DFT results

r2SCAN+U+rVV10 predicts that tetragonal Li2SnF6 (lithium hexafluorostannate) in P4_2/mnm, no. 136 has a bulk modulus of 59 GPa. r2SCAN meta-GGA gives tetragonal MoSiO5 in P4/n, no. 85 a bulk modulus of 40 GPa. r2SCAN+U predicts that orthorhombic ZrV10O16 in C222, no. 21 has a bulk modulus of 155 GPa. r2SCAN meta-GGA predicts that tetragonal CrRu4Ga2Al in I4_1/amd, no. 141 has a bulk modulus of 212 GPa. r2SCAN+rVV10 gives trigonal HgAs2O6 in P-31m, no. 162 a bulk modulus of 153 GPa. DFT (PBEsol) predicts that hexagonal Mn5N in P-6m2, no. 187 has a bulk modulus of 326 GPa. r2SCAN meta-GGA predicts that tetragonal Mn3CuPo4 in I-42m, no. 121 has a bulk modulus of 40 GPa. r2SCAN meta-GGA gives LiAlB4C4 in C2/m a bulk modulus of 143 GPa. r2SCAN+rVV10 gives orthorhombic Y2Rh3AuHg2 in Cmmm, no. 65 a bulk modulus of 140 GPa. r2SCAN meta-GGA gives monoclinic Sc4FeBe in P2/m, no. 10 a bulk modulus of 66 GPa. r2SCAN meta-GGA predicts that orthorhombic PrCoIn2 in Cmmm, no. 65 has a bulk modulus of 67 GPa. r2SCAN meta-GGA gives orthorhombic V3CoNi2Si3 in Amm2, no. 38 a bulk modulus of 193 GPa. r2SCAN+rVV10 gives Ca2CrSiO7·3H2O in R3 a bulk modulus of 69 GPa. r2SCAN meta-GGA gives monoclinic FeNi2Ge2 in Cm, no. 8 a bulk modulus of 142 GPa. r2SCAN meta-GGA predicts that orthorhombic Mg2GeO4 (magnesium orthogermanate) in Imma, no. 74 has a bulk modulus of 163 GPa. Experimentally, Mg2GeO4 (olivine, Pnma) has a bulk modulus of 122.6 GPa (298 K). r2SCAN meta-GGA gives cubic pyrochlore Ca2Os2O7 a bulk modulus of 176 GPa. r2SCAN+U gives AgCoF5 in C2/c a bulk modulus of 35 GPa. r2SCAN meta-GGA predicts that hexagonal Y2NiAs2 in P6_3/mmc, no. 194 has a bulk modulus of 102 GPa. r2SCAN meta-GGA predicts that monoclinic LiBe3O2(BO3) in P2_1, no. 4 has a bulk modulus of 154 GPa. r2SCAN meta-GGA predicts that cubic Nb4P3 in I-43d, no. 220 has a bulk modulus of 192 GPa. r2SCAN meta-GGA predicts that double perovskite LiNd2OsO6 has a bulk modulus of 123 GPa. DFT (PBEsol) predicts that ThCo2Si2 in I4/mmm has a bulk modulus of 166 GPa. r2SCAN meta-GGA gives hexagonal Nb2Fe3Al in P6_3/mmc, no. 194 a bulk modulus of 164 GPa. r2SCAN+rVV10 predicts that orthorhombic YGeF7 in Pmmn, no. 59 has a bulk modulus of 56 GPa.